First-principles data

PET-OMAD-S (machine-learned potential) gives the (001) surface of TeSe in P212121 (11.2 Å film) a surface energy γ of 0.2 J m⁻².
LDA predicts that the (110) surface plane of NbAu₂Ag intermetallic in #123 (4.1 Å thin film) (remark: doubtful: it includes the strain energy of another functional's geometry) has a surface energy γ of 2.0 J m⁻².
r²SCAN predicts that the (100) surface plane of Cs₂AuBr₇ (cesium gold bromide) in #139 (4.0 Å thin film) has a surface energy γ of 0.1 J m⁻².
LDA gives the (110) surface plane of NbPd₂ intermetallic in #139 (11.8 Å thin film) (remark: doubtful: it includes the strain energy of another functional's geometry) a surface energy γ of 2.0 J m⁻².
SCAN+rVV10 gives the (10-11) surface plane of AlB₂ (aluminum diboride) in #191 (10.2 Å thin film) (remark: doubtful: it includes the strain energy of another functional's geometry) a surface energy γ of 1.8 J m⁻².
PET-OMat-S (machine-learned potential) predicts that the (10-10) surface plane of Rh₂Co intermetallic in #164 (4.6 Å thin film) has a surface energy γ of 2.3 J m⁻².
HSEsol predicts that the (110) surface plane of Sc₅Co₄Ga intermetallic in #123 (4.4 Å thin film) (remark: doubtful: it includes the strain energy of another functional's geometry) has a surface energy γ of 1.8 J m⁻².
HSEsol predicts that the (100) surface plane of Zr₂Mo₃Ge₄ (zirconium molybdenum germanide) in #14 (12.8 Å thin film) (remark: doubtful: it includes the strain energy of another functional's geometry) has a surface energy γ of 1.9 J m⁻².
LDA gives the (100) surface plane of KAuTe₂ (potassium gold telluride) in #127 (8.0 Å thin film) (remark: doubtful: it includes the strain energy of another functional's geometry) a surface energy γ of 0.2 J m⁻².
r2SCAN+SOC predicts that the (110) surface plane of TaMo₁₀ intermetallic in #12 (12.4 Å thin film) (remark: doubtful: it includes the strain energy of another functional's geometry) has a surface energy γ of 3.3 J m⁻².
optB88-vdW predicts that the (11-20) surface plane of ordered In₀.₂₅Al₀.₇₅As₀.₅Sb₀.₅ in #156 (6.4 Å thin film) (remark: doubtful: it includes the strain energy of another functional's geometry) has a surface energy γ of 0.6 J m⁻².
HSE06 gives the (11-20) surface plane of Pd₂Ni₂AgIn₅ intermetallic in #156 (4.4 Å thin film) (remark: doubtful: it includes the strain energy of another functional's geometry) a surface energy γ of 0.9 J m⁻².